Relaxed structures from a DFT study of interstitial O near the interface of ZrO2/SiO2 on Si(001)

They can include metastable forms and reference structures, such as a clean host or a free molecule. Learned potentials proposed many of the starting structures, and made any amorphous part.

A periodic cell (H8O261Si244Zr66, charge -2), relaxed in HSE06:
579
Lattice="10.8885 10.8885 0 -10.8885 10.8885 0 1.0815 -0.3679 38.1182" pbc="T T T"
O -7.825 8.254 0.003
O 2.896 13.594 0.238
O -2.546 8.088 0.255
Si -1.431 9.269 0.297
O -7.928 13.585 0.297
Si 4.093 14.695 0.321
O -2.485 19.057 0.29
Si 1.645 1.77 0.357
Si 2 7.019 0.353
Si 4.138 9.332 0.44
Si -6.837 14.791 0.378
Si 2.077 17.906 0.395
Si -1.326 20.196 0.352
Si -3.677 6.955 0.509
Si -6.744 9.391 0.465
Si 1.684 12.536 0.493
Si -3.551 17.848 0.505
Si -1.677 3.572 0.637
Si -3.381 12.707 0.614
Si 7.576 12.665 0.609
Si -1.644 14.424 0.696
Si 0.262 8.141 1.554
Si -8.041 10.956 1.617
Si 0.316 19.008 1.59
Si 5.692 8.137 1.733
Si -2.412 10.905 1.739
Si 2.902 10.883 1.69
Si 5.725 13.624 1.694
Si -5.186 13.705 1.724
Si 3.082 16.314 1.749
Si 0.139 2.744 1.847
Si -2.562 5.373 1.821
Si 3.004 5.468 1.781
Si -5.226 8.18 1.783
Si 8.53 10.903 1.789
Si 0.161 13.585 1.906
Si -2.5 16.259 1.858
Si -1.084 6.788 3.012
Si -9.302 9.529 3.021
Si 1.551 9.501 3.034
Si 4.328 12.231 3.027
Si -6.594 12.269 2.996
Si -1.038 17.669 3.046
Si 1.559 4.146 3.104
Si 4.364 6.796 3.146
Si 7.064 9.535 3.064
Si -3.837 9.563 3.083
Si 1.607 15.011 3.098
Si -1.053 1.301 3.231
Si -3.929 4.085 3.186
Si -6.513 6.782 3.16
Si -1.088 12.148 3.23
Si -3.916 15.002 3.211
Si -7.939 8.179 4.418
Si -2.462 8.152 4.396
Si 2.944 8.177 4.421
Si -5.248 10.91 4.409
Si 5.675 10.879 4.424
Si -7.943 13.619 4.401
Si 2.971 13.599 4.412
Si -2.447 19.034 4.4
Si -2.502 2.7 4.474
Si 0.215 5.474 4.47
Si -10.591 10.821 4.519
Si 0.277 10.806 4.528
Si -2.504 13.585 4.475
Si 0.264 16.347 4.476
Si -5.214 5.444 4.565
Si -5.224 16.354 4.565
Si -1.139 4.086 5.817
Si 4.272 4.07 5.825
Si -3.807 6.819 5.832
Si 1.59 6.823 5.802
Si -6.574 9.532 5.795
Si -1.131 9.473 5.829
Si 4.309 9.529 5.8
Si -9.254 12.249 5.817
Si -3.886 12.239 5.805
Si 1.629 12.238 5.813
Si 7.02 12.231 5.808
Si 4.284 14.949 5.835
Si -1.121 14.963 5.809
Si -3.807 17.715 5.833
Si 1.605 17.718 5.811
Si -1.121 20.376 5.819
Si -2.506 10.869 7.139
Si 8.395 10.87 7.146
Si 0.235 2.713 7.162
Si -2.481 5.437 7.204
Si 2.929 5.454 7.163
Si 0.23 8.135 7.194
Si -5.203 8.175 7.167
Si 5.685 8.177 7.172
Si -7.915 10.893 7.191
Si 2.972 10.891 7.194
Si -5.233 13.604 7.164
Si 0.242 13.596 7.164
Si 5.666 13.595 7.168
Si -2.474 16.322 7.19
Si 2.941 16.343 7.167
Si 0.231 19.03 7.189
Si -1.15 1.35 8.508
Si -3.872 4.066 8.532
Si 1.579 4.1 8.521
Si -6.57 6.795 8.523
Si 4.311 6.794 8.518
Si -9.299 9.515 8.526
Si -3.84 9.531 8.532
Si 1.588 9.512 8.527
Si 7.049 9.536 8.531
Si -1.153 12.232 8.502
Si -3.872 14.956 8.522
Si 1.585 14.988 8.519
Si -1.125 6.792 8.571
Si -6.556 12.256 8.553
Si 4.334 12.254 8.554
Si -1.125 17.683 8.561
Si 2.967 2.769 9.869
Si -5.224 5.429 9.896
Si 0.225 5.423 9.919
Si 5.662 5.429 9.888
Si -7.919 8.167 9.886
Si -2.504 8.161 9.911
Si 2.967 8.164 9.888
Si 8.383 8.163 9.906
Si -5.178 10.898 9.896
Si 0.184 10.85 9.858
Si 5.711 10.898 9.9
Si 11.075 10.853 9.859
Si -2.525 13.579 9.879
Si 8.365 13.581 9.888
Si 2.972 13.659 9.869
Si 0.227 16.315 9.909
Si 1.573 1.366 11.107
Si 1.576 12.253 11.1
Si -1.192 4.071 11.232
Si 1.598 6.804 11.248
Si 7 6.802 11.244
Si -6.519 9.523 11.226
Si 4.369 9.519 11.225
Si -1.189 14.958 11.218
Si 1.599 17.694 11.243
Si 4.327 4.091 11.302
Si -3.885 6.8 11.253
Si -1.169 9.523 11.297
Si 9.719 9.525 11.293
Si -3.849 12.233 11.314
Si 7.038 12.234 11.319
Si 4.33 14.98 11.306
Si -7.908 10.962 12.433
Si 2.979 10.958 12.43
Si 0.179 2.638 12.469
Si 0.184 13.528 12.458
Si -2.542 5.446 12.613
Si 2.973 5.5 12.639
Si 0.229 8.153 12.61
Si -2.54 16.336 12.595
Si 2.974 16.392 12.636
Si 0.231 19.045 12.602
Si -5.197 8.168 12.66
Si 5.689 8.162 12.66
Si -2.548 10.835 12.726
Si 8.339 10.834 12.726
Si -5.202 13.603 12.687
Si 5.687 13.604 12.694
Si 1.534 4.03 13.741
Si 1.537 14.919 13.733
Si -9.213 9.59 13.766
Si 1.677 9.589 13.768
Si -1.152 6.802 13.967
Si -6.604 12.195 13.965
Si -1.097 12.2 13.952
Si 4.284 12.19 13.961
Si 9.784 12.198 13.963
Si -3.869 15.001 14.047
Si -1.153 17.691 13.951
Si -6.63 6.914 14.076
Si 4.259 6.909 14.081
Si 7.016 14.997 14.067
Si -3.877 9.466 14.179
Si 7.008 9.463 14.175
Si 2.619 2.507 15.105
Si 0.044 5.16 15.105
Si 2.621 13.395 15.097
Si 0.049 16.056 15.091
Si 0.563 0.166 15.182
Si -2.169 2.946 15.239
Si -7.606 8.768 15.247
Si 3.283 8.766 15.249
Si 0.565 11.057 15.183
Si -2.162 13.844 15.213
Si 5.858 5.749 15.346
Si -5.784 10.39 15.259
Si 5.104 10.388 15.259
Si -5.036 5.76 15.35
Si -2.644 7.835 15.502
Si 8.243 7.83 15.487
O 1.566 1.373 15.622
O 1.566 12.266 15.621
O -1.048 4.062 15.7
O -1.045 14.959 15.685
O 7.067 6.748 15.792
O -3.824 6.754 15.799
H 0.827 5.781 16.194
H 0.832 16.68 16.178
O 3.028 14.206 16.441
O 3.016 3.316 16.453
O -2.725 13.083 16.541
O 0.319 10.235 16.58
O 8.162 13.073 16.573
O 0.316 21.12 16.578
O 5.126 5.375 16.748
O 2.497 8.652 16.715
H -5.501 10.812 16.66
H 5.389 10.813 16.658
O 2.499 19.541 16.714
O 5.105 16.299 16.754
O -1.982 8.101 16.986
O -1.973 18.988 16.964
Si 1.29 9.361 17.563
Si 1.287 20.246 17.56
O -4.44 14.403 17.943
O 6.456 14.451 17.921
Si 2.557 3.388 18.003
O -0.869 5.934 18.037
Si -3.038 13.602 18.043
Si 2.559 14.274 17.989
O -0.864 16.816 18.015
O 1.045 4.006 18.129
Si 7.836 13.617 18.066
O 1.045 14.887 18.108
Si 5.303 4.632 18.166
Si -1.106 7.524 18.24
O 0.338 8.25 18.245
Si 5.29 15.541 18.161
Si -1.107 18.405 18.221
O 0.338 19.131 18.238
O -1.69 3.498 18.529
O -1.686 14.384 18.512
O 2.613 1.911 18.624
O 2.623 12.798 18.608
O 3.809 4.206 18.66
Si -0.413 4.515 18.698
O -8.932 10.267 18.713
O 1.961 10.27 18.716
O 3.802 15.097 18.654
Si -0.409 15.4 18.681
O -3.405 12.376 18.999
O 7.416 12.434 19.056
O -4.99 5.573 19.341
O 5.935 5.559 19.326
Si -8.867 11.644 19.57
Si 2.033 11.65 19.565
O -1.889 18.659 19.637
O -1.873 7.787 19.666
O 0.511 1.228 19.943
O 0.523 12.127 19.936
O -4.268 10.101 20.025
O 6.577 10.123 20.055
O -0.212 4.752 20.268
Si -3.381 11.446 20.309
Si 7.472 11.459 20.338
O -0.2 15.638 20.251
O -1.796 11.147 20.543
O 9.063 11.146 20.499
Si -4.564 5.207 20.866
O -7.995 11.472 20.908
O 2.907 11.491 20.904
Si -4.534 16.105 20.858
Si -0.557 1.021 21.115
O -3.119 4.556 21.126
Si -0.521 11.925 21.132
O -3.096 15.442 21.137
Si -1.714 18.906 21.24
Si -1.737 8.016 21.275
Zr -4.968 8.825 21.352
Zr 5.92 8.837 21.398
O 6.347 6.691 21.537
O -5.651 15.088 21.481
O 5.235 15.059 21.5
O -4.585 6.675 21.563
O -0.521 19.846 21.592
O 3.182 5.781 21.722
O 4.064 8.236 21.739
O -0.582 8.977 21.692
O -3.874 12.127 21.676
O 7.029 12.103 21.742
O 3.214 16.659 21.749
O -0.914 2.416 21.924
Zr -1.229 4.474 21.882
O -6.807 8.242 21.948
O -0.874 13.318 21.938
Zr -1.195 15.374 21.882
O -1.629 6.602 22.105
O -3.095 8.591 22.06
O 7.843 8.601 22.057
O -1.591 17.498 22.088
O 2.817 3.172 22.207
Si 3.845 4.401 22.24
O 1.5 7.722 22.221
O 2.822 14.046 22.23
O 1.494 18.559 22.248
Si 3.851 15.269 22.275
Si 2.981 7.234 22.392
O 0.158 11.195 22.409
O 10.966 11.166 22.406
Si 2.967 18.078 22.466
O -5.563 10.296 22.629
O 5.309 10.306 22.698
Zr -7.797 11.932 22.834
Zr 3.117 11.935 22.828
O 0.338 4.833 23.195
Zr 0.66 9.25 23.21
O 0.367 15.694 23.23
Zr 0.633 20.114 23.19
O -8.372 9.96 23.332
Zr -3.364 6.654 23.397
Zr 7.563 6.689 23.373
O 2.572 9.972 23.363
Zr -4.35 11.761 23.579
O -6.044 12.854 23.622
Zr 6.54 11.764 23.652
O 4.838 12.84 23.696
O 1.532 1.839 23.757
O 1.587 12.715 23.831
O 3.806 4.634 23.888
O -4.465 5.037 23.924
O 3.814 15.5 23.924
O -4.457 15.97 23.868
Zr -0.517 1.548 24.029
O -2.083 4.899 24.002
O 5.847 7.692 24.047
O -2.507 12.892 24.05
O -2.066 15.792 23.98
O 3.337 7.279 24.059
O -5.056 7.636 24.126
Zr -0.479 12.451 24.059
O 8.36 12.917 24.088
O 3.301 18.112 24.129
Zr 1.8 3.855 24.199
Zr -6.516 9.227 24.208
Zr 4.39 9.267 24.297
Zr 1.82 14.727 24.27
Zr -0.515 6.052 24.806
O -2.209 7.477 24.839
O 0.532 7.858 24.762
O -0.273 10.639 24.825
O 10.581 10.628 24.82
Zr -0.502 16.923 24.831
O -2.185 18.36 24.845
O 0.536 18.727 24.762
O -4.711 10.175 24.944
Zr 4.989 5.982 25.027
O 6.188 10.185 25.041
O -7.236 11.227 25.107
Zr -3.433 14.534 25.06
Zr 4.991 16.837 25.093
O 3.676 11.208 25.222
Zr 7.468 14.537 25.157
O 0.051 3.1 25.298
O 0.09 13.981 25.356
O 1.33 5.501 25.515
O -4.36 12.596 25.567
O 6.541 12.604 25.641
O 1.344 16.387 25.561
Zr -6.405 13.107 25.758
O 2.662 3.025 25.906
Zr 4.504 13.09 25.855
O 2.685 13.93 26.013
O -5.34 14.936 25.955
O 5.546 14.923 26.041
Zr 2.093 7.327 26.126
O -7.231 8.798 26.118
Zr 2.099 18.218 26.135
O 3.678 8.768 26.17
O -4.216 6.274 26.423
O 6.643 6.33 26.373
O 3.706 6.042 26.562
O -2.338 9.804 26.576
O 8.557 9.792 26.609
O 3.723 16.949 26.631
O -1.163 6.029 26.676
O -1.146 16.908 26.699
Zr -4.138 10.666 26.821
O 1.413 0.799 26.93
Zr -2.633 7.621 26.855
Zr 8.254 7.619 26.864
Zr -0.415 10.435 26.907
Zr 10.467 10.452 26.896
Zr 6.755 10.65 26.944
O -2.928 14.689 26.932
O 1.25 9.153 26.993
Zr -7.931 10.479 27.03
O 1.44 11.695 26.993
O 1.223 20.024 26.988
O -2.938 3.77 27.057
Zr 2.972 10.47 27.078
O -0.988 12.373 27.118
O 9.87 12.382 27.139
Zr 0.867 2.741 27.199
Zr 0.909 13.632 27.294
O -6.228 11.771 27.365
O 4.701 11.774 27.484
O -4.42 8.839 27.658
O 6.546 8.809 27.771
Zr -4.444 15.823 27.921
Zr -4.412 4.937 28.02
O 1.842 6.883 28.145
O -0.959 7.995 28.077
O -0.967 18.835 28.126
O -3.702 12.068 28.222
O 1.874 17.785 28.194
O 2.205 3.723 28.346
O -0.535 3.973 28.284
O 7.264 12.052 28.309
O -0.557 14.839 28.342
O -6.04 14.572 28.443
Zr -2.069 13.392 28.474
O 2.217 14.681 28.47
Zr -1.99 2.525 28.588
Zr 3.3 5.446 28.576
O 4.895 14.566 28.569
Zr 3.332 16.379 28.646
O -2.946 17.138 28.631
O -2.918 6.253 28.661
Zr -0.985 5.907 28.855
O 5.155 6.358 28.932
Zr -1.008 16.787 28.868
O -5.703 6.422 28.978
O -8.18 9.735 29
O 2.718 9.731 29.044
O 10.551 10.328 28.98
O -0.31 10.378 28.968
Zr 0.767 8.552 29.127
Zr 0.772 19.404 29.125
Zr -5.403 12.783 29.213
O 0.704 1.889 29.439
Zr 5.604 12.803 29.35
O -3.627 14.45 29.432
Zr -5.119 8.365 29.52
O 0.89 12.784 29.508
Zr 5.839 8.205 29.62
O 7.264 14.346 29.57
O -5.539 10.522 29.696
O 5.467 10.45 29.807
O -7.306 12.408 29.851
O 3.74 12.403 30.041
O 0.071 6.98 30.211
O 0.076 17.827 30.244
Zr 2.176 2.965 30.284
O -1.701 12.738 30.315
O 2.677 5.079 30.389
Zr 2.331 13.848 30.38
O 9.146 12.721 30.475
O 2.938 15.994 30.531
O -3.542 8.4 30.571
Zr -7.287 10.426 30.649
Zr 3.678 10.347 30.659
Zr 10.775 11.336 30.728
Zr -0.063 11.406 30.741
O -1.457 4.612 30.861
O 7.252 7.934 30.865
O 4.402 8.427 30.981
O -6.465 8.56 31.04
O 0.734 9.404 31.021
O 0.805 20.223 31.022
O -1.419 15.492 31.1
O -5.132 13.368 31.187
O 5.814 13.407 31.421
Zr -3.109 14.203 31.465
Zr 7.863 14.077 31.623
O 1.752 0.847 31.725
O 0.916 3.679 31.758
O 1.891 11.8 31.787
O 1.063 14.654 31.794
O 3.369 3.304 32.078
Si -0.417 4.514 32.086
Si -3.242 8.512 32.159
O -3.827 4.926 32.294
Zr 0.183 7.924 32.346
O 9.705 10.779 32.344
O 3.492 14.277 32.281
Si -0.306 15.393 32.257
O 2.182 7.307 32.399
O -1.823 7.883 32.416
Si 7.604 8.173 32.428
Si -6.187 13.372 32.441
O -3.941 15.693 32.421
O 2.413 18.133 32.428
Zr 0.223 18.81 32.39
Zr 2.443 5.24 32.548
O -1.072 11.061 32.451
O -6.726 11.808 32.495
O -3.478 10.031 32.642
Zr 2.533 16.112 32.637
O -1.745 18.683 32.597
O 0.163 5.851 32.724
O 4.284 5.952 32.662
O 3.184 9.823 32.729
O -3.074 12.713 32.696
Si 4.806 13.471 32.706
O 7.304 9.739 32.751
O 7.728 12.455 32.797
O 0.363 16.76 32.801
O -4.45 7.631 32.906
O -7.882 9.806 32.902
O 4.243 11.98 33.016
Zr 4.001 7.803 33.07
Zr -6.821 8.017 33.109
Si 8.305 10.987 33.123
Si -2.523 11.273 33.134
Si 2.732 11.321 33.116
Si -8.233 11.374 33.052
O 4.717 16.844 33.083
O -1.189 3.59 33.233
Si -4.534 5.973 33.262
O 6.487 7.293 33.331
O -0.827 14.493 33.502
Si 6.668 5.643 33.766
O -5.581 13.735 33.818
O 5.468 14.139 34.043
O 0.197 8.79 34.139
O 0.435 19.725 34.158
O 2.19 1.095 34.422
O 2.242 5.273 34.522
O 2.025 11.543 34.523
O -2.782 16.571 34.519
O 2.476 16.186 34.607
O -3.745 5.909 34.693
O 5.649 5.016 34.83
O 8.387 10.913 34.758
O -2.666 11.278 34.753
Si -0.862 3.485 34.882
O 3.389 7.583 34.965
O 3.659 18.511 35.014
Si -0.519 14.376 35.106
O 0.68 3.022 35.22
O -1.305 4.934 35.442
O 0.95 13.718 35.416
Si -5.619 14.354 35.409
O -1.676 7.5 35.474
O 8.915 13.367 35.454
Si 2.156 2.276 35.565
O 3.567 3.044 35.555
Si 2.375 6.468 35.586
Si -0.187 8.189 35.572
O 3.664 13.226 35.592
Si 5.244 13.598 35.577
O -1.288 18.413 35.61
Si 0.127 19.196 35.643
Si -2.439 6.087 35.655
O 6.356 12.416 35.709
Si 2.148 12.657 35.699
O -1.709 13.503 35.703
Si 2.645 17.4 35.652
Si 7.961 12.097 35.759
Si -2.963 12.479 35.809
O -4.368 13.23 35.766
O -0.627 15.857 35.751
Si -1.862 16.922 35.764
O 0.902 7.064 35.937
O 1.266 18.138 36.043
O -0.139 9.258 36.829
O 5.525 14.601 36.84
O 0.079 20.248 36.912
O 2.027 1.457 36.985
O 5.366 4.064 37.02
O 2.796 5.905 37.066
O 2.039 11.937 37.149
O 3.036 16.748 37.095
O -2.726 16.846 37.144
O -3.034 5.997 37.171
O 8.276 11.65 37.271
O -2.778 11.79 37.272
H -0.136 3.623 37.416
H -4.997 9.579 37.376
H 5.845 9.57 37.355
H 0.004 14.489 37.532
O 4.121 7.851 38.089
